DFT results

## C15 HfCo2 (Fd-3m), Fe substituting for Co, 1 in 16
MACE-MPA-0 (machine-learned potential) results
ΔE_sub: -0.01 eV

## monoclinic PSSe₂Y₄ (P2/m, #10), Cl_S, 1 in 4
DFT-LDA results
average DOS within approximately ±0.4 eV of the Fermi level: 0.398 states/eV per atom

## tetragonal BaCu₂S₂, Sr_Ba, 1 in 5
HSE results
computed ε(lowest unoccupied) − ε(highest occupied): 1.610 eV

## monoclinic InSnSr₂ (P2₁/m, #11), La_Sr (next to 4 In and 3 Sn), 1 in 16
r2SCAN+D3(BJ)-ATM results
remark: doubtful: it includes the strain energy of another functional's geometry
ΔE_sub: -0.22 eV